Simulation summary

amorphous phase of In-Ga-Zn-O with 2:1:2 cation stoichiometry, 91 O atoms, defect-free, quenched sample 5 by r2SCAN meta-GGA (remark: not checked against measurements; a learned potential made the glass) => standard deviation of the initial-state O 1s core-level shift across atoms 0.38 eV, most negative O 1s core-level binding-energy shift from the average (initial-state approximation) -0.89 eV, maximum initial-state O 1s CLS (site BE minus the atoms' mean BE) 1.16 eV
otherwise H-covered Si(001)-2×1, band of the Si-H stretch of SiH bonded to three Si (one mode per cell) at the reacting site after the step Ge2H6(g) → Ge2H5* + H* (at the two atoms of one dimer (bare Si and bare Si)), 2.4 nm² cell by GGA-PBEsol (remark: not checked against measurements; the product may have lower forms) => IR intensity per cell with the field normal to the surface 11 km/mol
reaction Cu(hfac)(cod)* → Cu(cyclo[CCH2CH2CHCHCH2CH2CH])(hfac)* + H* on Al-terminated θ-CuAl2(001), cod: 1,5-cyclooctadiene, hfac: hexafluoroacetylacetonate by harmonic transition-state theory on rev-vdW-DF2 (remark: this method missed its lab check on barriers; the surface itself rearranges; a lower path, on which other bonds change too, may exist; it probably has a faster way to split) => 300 °C reverse rate constant per site at unit coverages, log10(k/s⁻¹) -2.1
Co/Si-terminated CoSi₂(110) with one Si atom 1.9 Å below the surface replaced by S by RPBE on rescaled rev-vdW-DF2 geometries (remark: the same calculation in rev-vdW-DF2 missed its lab check on pure metals) => S_Si defect formation energy with chemical potentials from gas-phase H₂S minus H₂ for S and the elemental solid for Si 1.50 eV, energy of the impurity at this site relative to the same kind of site 3.8 Å deep (negative means more stable here) 0.15 eV
surface reaction Al(CH₃)₂Cl_ad → Al(CH₃)₂_ad + Cl_ad on Al-terminated RuAl(100) in the presence of 16.7 coadsorbed O per nm², 1.07 nm² cell by rev-vdW-DF2 (remark: this method missed its lab check on clean surfaces' barriers; the surface itself rearranges; the layer rearranges into a lower form than its reference; it may split as it lands; the layer has a lower arrangement that the search missed; counts from the reactant's rearranged layer) => intrinsic activation energy of the surface step, from the adsorbed reactant 0.24 eV
amorphous phase of In-Ga-Zn-O with 2:3:1 cation stoichiometry, In atom (bonded to 5 O; 2.86 Å from the defect) at an O vacancy holding one H (charge +1; as H on metal; the missing O was bonded to 2 In, 1 Ga and 1 Zn; nearest metals Ga at 2.1 Å, In at 2.2 Å, Zn at 2.3 Å, In at 2.9 Å and Ga at 3.5 Å) by r2SCAN meta-GGA (remark: not checked against measurements; a learned potential made the glass; without the cell's charged background, about 0.2 eV higher per unit of positive charge; with the core hole its sign may differ) => initial-state chemical shift of the In 1s binding energy from its mean in the defect-free film 0.41 eV, ΔEB(In 1s, initial state) with respect to the same site in the defect-free cell 0.18 eV
elementary step H₂O₂* → OOH* + H* on Ir(111) precovered with 1.9 cyclopentadienyl groups per nm², 1.61 nm² cell by r2SCAN+rVV10//rev-vdW-DF2 (remark: the same calculation in rev-vdW-DF2 missed its lab check on clean surfaces' barriers; the layer has a lower arrangement that the search missed; any barrier to entering the layer is left out) => Ea,app (from the gas-phase reactant) -0.40 eV
α-cristobalite SiO₂(101) surface with 4.9 single silanol groups per nm², band of the Si-O stretch of OH bonded to Hf and Si (one mode per cell) at the reacting site after the step O-Hf(C5H5)(OH)2* + H2O → O-Hf(OH)3* + CpH (earlier: HfCp(NMe2)3 binds at O-H and loses NMe2 as HNMe2, then H2O replaces the grafted group's NMe2 with OH, releasing HNMe2 (twice)), 1.6 nm² cell by rev-vdW-DF2 (remark: the product may have lower forms) => mean length of the bonds involved in the stretch 1.661 Å
SiH(NMe2)3 adsorbed on bare MgO(100), coverage 0.71 per nm², intact by r2SCAN+rVV10 => surface distortion energy 0.19 eV, adsorbate deformation energy 0.65 eV, interaction energy between the deformed adsorbate and the deformed surface -1.73 eV, nonlocal correlation contribution to the adsorption energy (dispersion) -0.65 eV
amorphous Ga-Zn oxide (Ga:Zn = 2:1), O atom (neighbours Ga at 1.84 Å (which has 4 O), Ga at 1.88 Å (3 O), Zn at 1.94 Å (4 O); 2.94 Å from the defect) at an O vacancy (charge 0; the missing O was bonded to 3 Ga; nearest metals Ga at 1.4 Å, Ga at 1.9 Å, Ga at 2.7 Å, Zn at 3.2 Å and Ga at 3.5 Å), 1 eV broadening, energy scale calibrated to ZnO's measured peak by r2SCAN with half a core hole (remark: such values missed their lab check; a learned potential made the glass) => O K-edge XANES onset energy at σ = 0.25 Mb 532.45 eV, normalized first moment of the O K-edge XAS spectrum over 528–548 eV 539.34 eV, E_peak (O K-edge XAS, peak 1 of 3) 534.4 eV, O K-edge absorption peak energy (2nd of 3 peaks) 537.8 eV, position of the 3rd of 3 oxygen K-edge X-ray absorption peaks 539.4 eV
α-Al2O3 in R-3c, Ca on Al's site next to La on Al's site, in its lowest form at each charge by HSE06 hybrid DFT (remark: not checked against measurements) => relaxation volume in charge state -1 with the Fermi level at the valence band maximum 29.4 Å^3, charge-state -1 relaxation volume, Fermi level pinned to the conduction band edge 21.2 Å^3, dE_f/dε_∥ ((001) biaxial strain, tension positive, charge state -1, EF = E_VBM) -1071 meV/%, strain sensitivity of the defect formation energy under [100] uniaxial tensile stress, signed minimum over orientations (q = -1, Fermi level at VBM) -400 meV/%, maximum strain derivative of the defect formation energy over orientations, uniaxial tension along [100], charge state -1, Fermi level at the VBM -363 meV/%
beta-gallium oxide, lead dopant on a gallium site (Pb_Ga), charge -1, on the Ga site with 6 O at 1.94 to 2.07 Å, atom: Ga with 6 O at 1.90 to 2.05 Å, 3.1 Å from the defect by r2SCAN meta-GGA => net Bader charge on Ga in the ground state 1.99 e, Bader charge difference Δq of Ga (defective minus pristine crystal) -0.01 e
diffusion of the pair of substitutional C and a vacancy on Si sites along the coincidence interface of tetragonal MoSi2(110) with Ta-terminated WC-type TaN(0001), matched at 4:9 surface cells, rotated by 0.1°, TaN strained by 2.8% and 2.5% by GGA-PBEsol (remark: the same calculation in r2SCAN missed its lab check; an idealized interface) => diffusion barrier along [1̄11] 2.64 eV, in-plane migration barrier perpendicular to [1̄11] 2.64 eV, minimum migration barrier over directions, relative to the bulk value 1.09 eV
OH-terminated m-ZrO₂(1̄11) (4.5 bridging OH nm⁻²), C atom (bonded to 2 H and 2 C; one of 2 alike) of intact adsorbed BuNH2, coverage 0.75 per nm² by r2SCAN ΔSCF on r2SCAN+rVV10 geometries (remark: its lab check passed, but had no case like this; a bond of the surface opens) => EB(C 1s) (adsorbate-free surface E_vac = 0, calibrated to one experimental line) 289.69 eV
gaseous mmp, name: 1-methoxy-2-methyl-2-propoxyl radical by G0W0@ωB97X-D3(BJ)//ωB97X-D3(BJ) (remark: not checked against measurements) => electron binding energy of occupied level 1, numbered downward from the highest with degenerate levels taken together 9.9 eV, electron binding energy of occupied level 2, numbered downward from the highest with degenerate levels taken together 10.5 eV, electron binding energy of occupied level 3, numbered downward from the highest with degenerate levels taken together 10.7 eV, electron binding energy of occupied level 4, numbered downward from the highest with degenerate levels taken together 11.5 eV, electron binding energy of occupied level 5, numbered downward from the highest with degenerate levels taken together 12.0 eV, electron binding energy of occupied level 6, numbered downward from the highest with degenerate levels taken together 12.7 eV
Zn–O scission by HF₂⁻(aq) in a cluster model of In, Ga, Zn or Sn oxide such as IGZO or ITO (Zn(OH)(H₂O)₂–OZn(OH)(H₂O)₂), 3 further explicit waters, etchant at 1 mol/L, a path on which the metal first binds the new group by ωB97M-V/SMD//B3LYP-D4 (remark: this method missed its lab check; the metal has fewer neighbors than in many solids, so may react far more easily than its film; the metal may hold too few waters; ωB97M-V's barriers on metals are below measured ones; forms with a further bridge, which can be much lower, were left out) => in vacuo electronic energy contribution to the free energy of activation at 25 °C 137.2 kJ mol⁻¹, continuum solvation contribution to the Gibbs energy of activation at 25 °C -98.1 kJ mol⁻¹, contribution of the zero-point energy change to the free energy of activation at 25 °C -2.0 kJ mol⁻¹, finite-temperature enthalpy correction to the Gibbs free energy barrier (without ZPVE) at 25 °C -1.8 kJ mol⁻¹, entropic contribution (−TΔS‡) to the Gibbs free energy of activation at 25 °C 5.0 kJ mol⁻¹
Be on Ti's site in amorphous Ti38B25N37, mean over sites by PBEsol on r2SCAN geometries (remark: not checked against measurements; a learned potential made the glass) => energy of substitution with Be and Ti chemical potentials taken from the bulk elements 1.97 eV
initially clean anatase TiO₂(001) after adsorption of 3.1 HCl/nm², 1.28 nm² cell by r2SCAN+rVV10 (remark: a rebuilt layer, which a real surface needn't reach; the starting surface has a lower form) => HOMO level of the slab's upper half relative to vacuum -8.20 eV, E_CBM − E_vac for the slab's top half -5.55 eV
gas-phase protolysis ScCp3 + CH3OH → Sc(CH3O)Cp2 + CpH by ωB97X-D3(BJ) => S(products) − S(reactants) at 298 K and 1 bar 39.7 J/(mol K), reaction zero-point energy change ΔE_ZPE -5.6 kJ mol⁻¹
short-circuited Ir(111)/Hf₀.₅Zr₀.₅O₂(111)/Ir(111) capacitor with the film in the ferroelectric Pca2_1 phase, 6 cation planes thick, ordered alloy, fcc Ir strained to fit the film, abrupt single-domain model, polarization counted from cubic fluorite, with 1 O added for each outermost cation at its top interface, at the bottom electrode by PBEsol with a finer k-mesh on r2SCAN+rVV10 geometries (remark: the same calculation in r2SCAN+rVV10 missed its lab check; includes any change in the interface's bonding) => change in electron barrier height on polarisation reversal (pointing away from the electrode minus towards it) -0.12 eV
borophosphosilicate glass with three B and two P to 14 Si (modelled as Si28B6P4O75), reaction B-O + CH3OH → B-OCH3 + H-O of one molecule with one B-O bond, at one 1.38 Å bond picked for a low transition state, with the attacked B bonded to 3 O, and the leaving O to 1 B and 1 Si at an angle of 127° to the bond by transition-state theory on r2SCAN+rVV10 (remark: not checked against measurements; the glass is a bond-switching model; no tunnelling or back reaction) => log10(A/s⁻¹) at 900 °C (ZPE term included in A) 12.9
Cu₂Al₃ in P3̄m1, No. 164, freestanding 2.91 nm (101̄0) film, 25 atomic layers, both faces Al-terminated, 300 K, current along [0001] by r2SCAN meta-GGA (remark: not checked against measurements) => ballistic electrical conductance per unit transverse length 13.3 G₀/nm, area-specific ballistic conductance G_bal/A 0.354 ×10¹⁵ S/m², area-normalized ballistic conductance relative to bulk 0.666, CRTA conductivity divided by the bulk value at identical τ 0.409
shorted FeCAP made of (001)-oriented Pca21 Hf₀.₅Zr₀.₅O₂ and W(110) electrodes, 8 cation planes thick, ordered alloy, bcc W strained to fit the film, single domain, polarization counted from cubic fluorite, with Sn in place of all the outermost cations at its top interface, polarized toward the top interface, at the interface that the polarization points away from by r2SCAN+rVV10 (remark: not checked against measurements; an interface reacted) => area-normalised count of contacts from film oxygen to electrode tungsten 18.9 per nm², min. contact length (film O to electrode W) 2.06 Å, average O(film)–W(electrode) bond length 2.17 Å, area-normalised count of contacts from film zirconium to electrode tungsten 13.9 per nm², min. contact length (film Zr to electrode W) 2.95 Å, average Zr(film)–W(electrode) bond length 3.44 Å
amorphous phase of In-Ga-Zn-O with 5:1:3 cation stoichiometry, In atom (bonded to 6 O; to 5 O without the defect; 3.16 Å from the defect) at an O vacancy holding one H (charge -1; as H on metal; the missing O was bonded to 2 In and 2 Zn; nearest metals In at 1.6 Å, In at 2.0 Å, Zn at 2.1 Å, Zn at 3.2 Å and Zn at 3.5 Å) by r2SCAN meta-GGA (remark: such values missed their lab check, which had only other elements; a learned potential made the glass; metals trap two of the electrons, and in HSE06 such forms are almost never as stable as charge +1; the sign means little, as η is near 1) => quadrupole coupling constant C_Q of ¹¹⁵In -325 MHz, quadrupolar asymmetry 0.98
nickel monoaluminide in Pm3̄m, No. 221, random distribution of F on the Ni sublattice, 6.1 per 100 lattice sites, or 12% of the Ni sites by LDA on PBEsol geometries (remark: many defects may have changed form on relaxing) => density of states at the Fermi level 0.36 states/(eV atom)
scandium trialuminide in Pm3̄m, No. 221, random distribution of Rh on the Al sublattice, 12.0 per 100 lattice sites, or 16% of the Al sites, atoms at rest, averaged over directions by r2SCAN + Kubo-Greenwood on PBEsol geometries => electrical resistivity in the T → 0 limit 118 μΩ-cm, residual electrical resistivity normalized by defect concentration 9.8 μΩ cm per % of sites
Co substituting for Rh at the coincidence interface of RhAl(110) with O-terminated α-quartz SiO2(0001), one solute atom per 1.25 nm², matched at 10:6 surface cells, rotated by 0°, SiO2 strained by 0.9% and -1.1% by RPBE (remark: not checked against measurements; an idealized interface, with no sites tried inside the SiO2; the partner has distorted) => segregation energy at the most stable site, relative to a substitutional site in bulk RhAl (negative = favorable segregation) -1.25 eV
I in place of one Ti atom 3.1 Å below the Si/Ti-terminated TiSi(210) surface, axes b < c < a, I relaxes off the site by rev-vdW-DF2 (remark: this method missed its lab check on pure metals; metastable, as a structure with a displaced host atom lies lower) => substitutional formation energy E_f (μ_I from gaseous HI minus 1/2 H₂, μ_Ti from bulk solid Ti) 4.97 eV, energy of the impurity at this site relative to the same kind of site 5.1 Å deep (negative means more stable here) -1.15 eV
trinickel silicide in Pm3̄m, No. 221, interstitial chlorine atom (Clᵢ), another low site, Cl next to 6 Ni, host Ni displaced off the lattice sites, 1.15 Å from the nearest ideal Ni site by RPBE on rescaled r2SCAN geometries (remark: not checked against measurements; the small cell strains the interstitial, raising its energy) => energy above the r2SCAN ground-state configuration (Cl coordinated by 6 Ni, ZPE not included) 0.07 eV
Ti₂AlC in P6₃/mmc, No. 194, iridium diffusion via vacancies, on Al's site, paired with a vacancy of Al by PBEsol on r2SCAN geometries (remark: the same calculation in r2SCAN missed its lab check; diffusion in real samples may be far faster) => diffusion activation energy at the equilibrium vacancy concentration, bulk Al reference 3.63 eV
amorphous phase of In-Ga-Zn-O with 1:2:1 cation stoichiometry, interstitial H (charge 0; as H on metal; nearest metals Zn at 1.8 Å, Ga at 2.5 Å, Ga at 2.9 Å, Ga at 3.0 Å and Ga at 3.1 Å) by HSE06 hybrid DFT (remark: not checked against measurements; a learned potential made the glass) => energy gained per defect on disproportionation into the two neighbouring charge states, positive if this form is never stable, hydride only at -1 2.22 eV
monoclinic hafnium oxide, manganese dopant on a hafnium site (Mn_Hf), charge -2, 5 unpaired electrons by r2SCAN + T-matrix (remark: not checked against measurements; the defect's scattering is probably a little low; a charged defect's resonance can depend on the cell's size; leaves out scattering by the defect's spin or reorientation; the host's anharmonic force constants fit less well than usual) => frequency of the lowest phonon-scattering resonance, sharp or broad, determined from scattering phase shifts 4.3 THz